Computed values

PBEsol at r²SCAN's lattice gives a B–vacancy defect pair (B(Ga)–V(Ga)) in zinc-blende GaAs (charge -1, Cs symmetry) a mean distance from B to 4 As neighbours (for the defect's B, 64-site cell, one k-point) of 2.162 Å.